{"compound": "monoclinic HfO2", "system": "complex of fluorine incorporated on the oxygen sublattice and carbon incorporated on the oxygen sublattice, charge +2, at a 3-fold site of O, C1 symmetry, atom: the defect's C, with 1 O and 2 Hf as neighbours", "method": "r2SCAN", "Einstein wavenumber ν̃_E in the stiffest direction with the remaining atoms held fixed [cm^-1]": 799, "Einstein wavenumber along the intermediate principal axis (all other atoms fixed) [cm^-1]": 513, "Einstein wavenumber along the softest principal axis (all other atoms fixed) [cm^-1]": 395}
{"compound": "Zr2Al", "space_group": "I4/mcm", "method": "TASK", "remark": "not checked against measurements", "ballistic conductance per unit area across the (001) plane [×10¹⁵ S/m²]": 0.600, "ballistic conductance per unit area across the (100) plane [×10¹⁵ S/m²]": 0.463, "ballistic conductance per unit area across the (110) plane [×10¹⁵ S/m²]": 0.463, "ballistic conductance per unit area across the (101) plane [×10¹⁵ S/m²]": 0.613, "ballistic conductance per unit area across the (111) plane [×10¹⁵ S/m²]": 0.581, "direction-averaged specific Sharvin conductance [×10¹⁵ S/m²]": 0.546}
{"compound": "adsorbed layer of CN on Al-terminated Al3Ta(110)", "system": "1.4 nm² of surface per periodic cell", "method": "r2SCAN+rVV10//rev-vdW-DF2", "remark": "not checked against measurements; the surface itself rearranges; lies above a mixture of thinner and denser layers in rev-vdW-DF2", "adlayer energy of formation normalized per adsorbate, 2.9 adsorbates per nm², reference gases CH4, NH3 and H2 [eV]": 2.44}
{"compound": "reaction Mo((CH3)3CN)2(N(CH3)2)2(NH3)* → Mo((CH3)3CN)2(HN(CH3)2)(N(CH3)2)(NH2)* on Mo/N-terminated β-Mo2N(001)", "method": "RPBE//rev-vdW-DF2", "remark": "the program warned about an electronic state; only an estimate, as no saddle converged; further bonds break past the saddle", "activation energy from the adsorbed reactant [eV]": 1.08}
{"compound": "P42/nmc-phase Hf0.5Zr0.5O2 whose cation sites are 18.8% La and whose O sites are 4.69% vacant, the vacancies compensating the dopant", "system": "0 GPa, Hf13Zr13La6O61 quasirandom supercell, single configuration", "method": "LDA", "remark": "the same calculation in r2SCAN+rVV10 missed its lab check; the tetragonal cell is distorted, and is tetragonal only on average; nearer to cubic than to tetragonal", "direction-averaged clamped-strain static permittivity": 31.5, "lowest principal static κ at fixed strain": 24.1, "intermediate principal static dielectric constant (strain-clamped)": 27.6, "highest principal static k value at fixed strain": 42.9}
{"compound": "amorphous InGaZnO_x (In/Ga/Zn molar ratio 5/1/6)", "system": "In atom (bonded to 5 O; 3.52 Å from the defect) at interstitial H (charge +1; as a hydroxyl; nearest metals Zn at 2.2 Å, Zn at 2.5 Å, In at 2.6 Å, In at 2.7 Å and Ga at 2.9 Å)", "method": "LAK on r2SCAN geometries", "remark": "such values missed their lab check, which had only other elements; a learned potential made the glass", "QCC C_Q for In-115 [MHz]": 195}
{"compound": "4H-SiC", "system": "manganese incorporated on the silicon sublattice, 4H polytype, charge -1, spin 2, on the quasi-cubic site of Si, about Cs symmetry, nucleus: Si with 4 C at 1.83 to 1.90 Å, 3.09 Å from the atom with the most spin, mean of 2 alike, the higher in isotropic coupling's size of 2 such", "method": "HSE06", "N↑ − N↓ in the atom's Voronoi cell [electrons]": 0.022, "s-orbital spin population in the atom's PAW sphere [electrons]": 0.004, "net p-electron spin within the atom's projector augmented-wave sphere [electrons]": 0.004, "Nd↑ − Nd↓ in the atom's PAW sphere [electrons]": 0.004}
{"compound": "shorted MIM capacitor with a wurtzite AlN(0001) layer and SrMoO3(001) electrodes (MoO2 termination)", "system": "8 cation planes thick, cubic perovskite SrMoO3 strained to fit the film, single domain, planes counted from the interface that the polarization points away from", "method": "r2SCAN+rVV10", "remark": "not checked against measurements; an electrode reconstructed; an interface reacted", "average cation Bader charge in cation layer 7 [e]": 2.39, "average cation Bader charge in cation layer 8 [e]": 2.37}
{"compound": "ScF3(100) at its fivefold site", "system": "reaction Sc* + 3 F* + TMEDA(g) → Sc vacancy + ScF3(TMEDA)(g) (TMEDA = tetramethylethylenediamine) at a top Sc atom (originally bonded to 5 F), simulation cell with a 1.62 nm² cross-section parallel to the surface", "method": "r2SCAN+rVV10", "remark": "not checked against measurements; the vacancy's form may be peculiar to r2SCAN+rVV10", "overall reaction energy, normalised to the number of atoms removed [eV]": 3.01}
{"compound": "otherwise H-covered Si(001)-2×1 under −1.5% in-plane strain", "system": "reaction Cl* + H* → HCl(g) (recombinative desorption) at the two atoms of one dimer (Si-Cl and Si-H), cell cross-section 2.29 nm² parallel to the surface", "method": "RPBE//r2SCAN+rVV10", "remark": "not checked against measurements", "reaction energy ΔEr to the isolated products [eV]": 2.48, "surface reaction energy excluding product desorption [eV]": 2.52, "desorption energy of the volatile product [eV]": -0.05}
{"compound": "Rh", "space_group": "Fm-3m", "system": "iridium diffusion by exchange with a vacancy, on the Rh sublattice, in a pair with one Rh vacancy", "method": "PBEsol on r2SCAN geometries", "remark": "not checked against measurements", "activation energy for migration in three dimensions [eV]": 2.48, "energy of the highest solute–vacancy exchange transition state above the lowest-energy solute–vacancy pair [eV]": 2.48, "impurity–vacancy binding energy (positive if attractive) [eV]": 0.04}
{"compound": "cleavage of the Ge-H bond in GeH(GeH3)2-H (Ge cluster model) by aqueous HF2⁻", "system": "adduct-free direct pathway, 1 M etchant, 2 added explicit waters", "method": "LC-ωPBE-D3(BJ)/SMD//B3LYP-D4", "remark": "this method missed its lab check; the change with temperature is unreliable; ωB97M-V's barriers for Ge and SiGe are far above those from measured etch rates", "decadic logarithm of the Eyring–Polanyi rate per bond in s⁻¹ at 80 °C with etchant at 1 mol dm⁻³": -8.8}
{"compound": "normal Si-Si linkage near the interface of Si-lattice-matched strained Si0.5Ge0.5(001) with SiO2", "system": "1.6 Å into the Si0.5Ge0.5 from interface 1, at a site bonded to 1 Ge + 1 O + 2 Si, Fermi level at the VBM of Si0.5Ge0.5", "method": "HISS", "remark": "one site in one model; not checked against measurements", "formation energy of the +1 charge state from the as-built neutral site [eV]": 1.30, "formation energy of the 0 charge state from the as-built neutral site [eV]": 0.00}
{"compound": "amorphous indium gallium oxide with an atomic In:Ga ratio of 1:2", "system": "Ga atom (bonded to 5 O; 3.31 Å from the defect) at interstitial H (charge -1; as H on metal; nearest metals Ga at 1.5 Å, Ga at 2.1 Å, In at 2.8 Å, Ga at 2.8 Å and In at 2.9 Å)", "method": "LAK on r2SCAN geometries", "remark": "such values missed their lab check; a learned potential made the glass; usually not the lowest form at this charge; the sign means little, as η is near 1", "C_Q (e²qQ/h) of ⁷¹Ga [MHz]": 10.9}
{"compound": "amorphous In-Ga-Zn oxide (In:Ga:Zn = 1:1:2)", "system": "Zn atom (bonded to 4 O; 3.05 Å from the defect) at interstitial H (charge -1; as H on metal; nearest metals Zn at 1.7 Å, Ga at 1.7 Å, Zn at 2.9 Å, Zn at 3.0 Å and In at 3.3 Å)", "method": "r2SCAN", "remark": "not checked against measurements; a learned potential made the glass; usually not the lowest form at this charge; includes a lasting rearrangement of the glass; without the cell's charged background, about 0.2 eV higher per unit of positive charge; with the core hole its sign may differ", "initial-state Zn 1s core-level binding energy shift relative to the Zn average in the defect-free film [eV]": 0.03, "initial-state chemical shift of the Zn 1s XPS binding energy from the same atom's defect-free value [eV]": 0.17}
{"compound": "F-terminated Si0.5Ge0.5(100)-(2×1) surface with one F per dimer atom", "system": "etch step H(g) → H (on its neighbour Si), with the surface's Ge-Si parted (the first reaction of H• near the Ge-Si back bond of (*Si)2GeF2; once the site has reacted with 1 F2), at a site where one Si atom starts bonded to Si at 2.35, Ge at 2.39, Ge at 2.39, Ge at 2.40 Å, 1.22 nm² cell", "method": "HSE06-D3(BJ)//r2SCAN+rVV10", "remark": "not checked against measurements; one random arrangement of the alloy", "reaction energy with the separated reactants as the zero of energy [eV]": -0.90}
{"compound": "oxygen vacancy (V_O) in amorphous indium gallium zinc oxide with In:Ga:Zn = 3:2:1", "system": "average of all samples", "method": "r2SCAN", "remark": "a learned potential made the glass; not checked against measurements", "Em (long-range, from the deepest site), q = +2 [eV]": 1.25}
{"compound": "bare Ru(0001)", "system": "MoCl5 adsorbed on a full inhibitor layer of (dimethylamino)trimethylsilane (bound by SiMe3(NMe2) → SiC5H14N* + ½ H2; 1.9 per nm²), 1.57 nm² cell, gas at 10 Pa", "method": "transition-state theory on r2SCAN+rVV10", "remark": "not checked against measurements; the inhibitors move aside, over an unknown barrier; with estimated vibrations", "log10 θ_mol,eq (fractional, non-reactive) at 400 °C": 0.0}
{"compound": "ZrSi2", "space_group": "Cmcm", "system": "interstitial H, another low site, H next to 1 Si and 2 Zr, 1.47 Å from the nearest ideal Si site", "method": "r2SCAN", "remark": "rough, from a coarse k-mesh", "relaxation volume ΔV_rel [Å^3]": 3.5}
{"compound": "gas-phase ion-pair dissociation e⁻ + WF5Cl → WF5⁺ + Cl⁻ + e⁻", "method": "PBE0-D3(BJ)//ωB97X-D3(BJ)", "remark": "not checked against measurements", "thermodynamic energy threshold E_thr at 0 K [eV]": 8.77}
{"compound": "Nb4B3C2", "space_group": "Cmcm", "system": "geometry optimized at the r²SCAN level, axis convention c < a < b", "method": "r2SCAN", "ballistic conductance per unit area across the (001) plane [×10¹⁵ S/m²]": 0.431, "ballistic conductance per unit area across the (100) plane [×10¹⁵ S/m²]": 0.424, "ballistic conductance per unit area across the (010) plane [×10¹⁵ S/m²]": 0.167, "ballistic conductance per unit area across the (110) plane [×10¹⁵ S/m²]": 0.423, "ballistic conductance per unit area across the (101) plane [×10¹⁵ S/m²]": 0.414, "ballistic conductance per unit area across the (011) plane [×10¹⁵ S/m²]": 0.430}
{"compound": "Zr4Al3", "space_group": "P6/mmm", "system": "off-center substitutional C at the Zr site, Wyckoff position 2e (Zr)", "method": "LAK + defect scattering theory", "remark": "not checked against measurements; a host atom left its site as it relaxed", "Δρ0,avg/c in the dilute limit [μΩ cm per at.%]": 51.8}
{"compound": "hydroxylated wurtzite ZnO(0001), with 5.6 bridging OH per nm²", "system": "surface Zn atom (bonded to 3 O, and to O of the adsorbate; 1.4 Å below the adsorbate-free surface's top heavy atom) beside the adsorbed product of the step O-H* + MoO2Cl2 → O-MoO2Cl* + HCl, coverage 0.92 per nm²", "method": "r2SCAN+rVV10", "remark": "the slab has an unscreened polarization field; the product may have lower forms", "minimum Zn–O bond length [Å]": 1.96, "max. Zn-O bond distance [Å]": 1.99, "Zn(surface)-O(adsorbate) bond distance [Å]": 1.97}
{"compound": "amorphous In-Ga-Zn oxide (In:Ga:Zn = 10:1:1)", "system": "In atom (bonded to 4 O; 3.13 Å from the defect) at interstitial H (charge -1; as H on metal; nearest metals In at 1.8 Å, In at 2.7 Å, In at 2.7 Å, In at 3.1 Å and In at 3.1 Å)", "method": "HSE06 on r2SCAN geometries", "remark": "such values missed their lab check, which had only other elements; a learned potential made the glass; usually not the lowest form at this charge", "QCC C_Q for In-115 [MHz]": 282}
{"compound": "non-crystalline SiOCN with 11 atom % H (represented by Si40O40N18C10H14)", "system": "reaction Si-N + H2O → Si-OH + H-N of one molecule with one Si-N bond, one site chosen for a low-lying TS, bond length 1.73 Å, attacked Si neighbors: 2 O + 1 N + 1 C, leaving N neighbors: 3 Si, angles to the bond: 107°, 135°", "method": "rev-vdW-DF2 on r2SCAN+rVV10 geometries", "remark": "not checked against measurements; the glass is a bond-switching model", "pre-reactive complex energy relative to the separated reactants (free molecule and empty glass) [eV]": -0.44}
{"compound": "gaseous Mo(OH)2⁻", "system": "quartet, anion of: dihydroxomolybdenum", "method": "r2SCAN-D4//ωB97X-D3(BJ)", "electronic energy difference (sextet minus quartet) [eV]": 0.04}
{"compound": "substitutional N at the O site in a-InGaZnO with In:Ga:Zn = 1:2:1", "system": "at an O site with original bond lengths of 1.93, 1.94 and 2.01 Å (Zn–O) and 2.02 Å (Ga–O)", "method": "HSE06 (relaxed in HSE06)", "remark": "a learned potential made the glass; not checked against measurements, and a related check on crystals missed; one site in one model", "effective electron–electron correlation energy U [eV]": 0.15}
{"compound": "ScPdGe", "space_group": "P-62m", "system": "r2SCAN-relaxed structure", "method": "LAK + Boltzmann transport with a constant mean free path", "remark": "the same calculation in r2SCAN missed its lab check", "ordinary low-field Hall coefficient RH for B ∥ a at 295 K (negative for electrons) [×10⁻¹⁰ m³/C]": 0.528, "weak-field ordinary Hall constant at 295 K for a c-axis field (positive if hole-like) [×10⁻¹⁰ m³/C]": 0.137, "directionally averaged low-field Hall coefficient R0 at T = 295 K [×10⁻¹⁰ m³/C]": 0.398}
{"compound": "an extra Ca atom in amorphous silicon oxycarbide with 9% C and no H", "system": "charge +2, Fermi level at mid-gap, mean over cells' lowest sites", "method": "r2SCAN", "remark": "not checked against measurements; the glass is a bond-switching model", "heat of solution relative to bulk Ca [eV]": -1.99, "solution energy referenced to the isolated Ca atom [eV]": -4.09}
{"compound": "alpha-Al2O3", "space_group": "R-3c", "system": "complex of the hydrogen interstitial and silicon incorporated on the aluminum sublattice, charge -1, spin 1/2, about C3 symmetry, nucleus: Al with 6 O at 1.78 to 1.99 Å, 3.94 Å from the atom with the most spin, mean of 3 alike", "method": "HSE06", "remark": "the isotropic part lacks core polarization", "a_iso(²⁷Al) [MHz]": 5.28, "b(²⁷Al) = (A∥ − A_iso)/2 [MHz]": 0.50}
{"compound": "hydrogenated amorphous silicon carbonitride (SiCN:H) with 39% H (modelled as Si36N22C28H54)", "system": "reaction Si-CH3 + HCl → Si-Cl + CH4 of one molecule with one Si-CH3 bond, at one 1.87 Å bond picked for a low transition state and for a low product, with the attacked Si bonded to 2 N and 2 C, and the leaving C to 3 H and 1 Si at angles of 110°, 111° and 113° to the bond", "method": "r2SCAN+rVV10", "remark": "the glass is a bond-switching model", "ZPVE contribution to the reactant-complex energy (w.r.t. the infinitely separated molecule and glass) [eV]": 0.06, "ZPVE correction to the reaction energy (free molecule and guest-free glass as reactants, by-product released to the gas phase) [eV]": 0.09}
{"compound": "gas-phase ion-pair formation e⁻ + Si(O)MeCl → SiOCl⁻ + CH3⁺ + e⁻", "method": "ωB97M-V//ωB97X-D3(BJ)", "remark": "not checked against measurements", "thermodynamic energy threshold E_thr at 0 K [eV]": 10.22}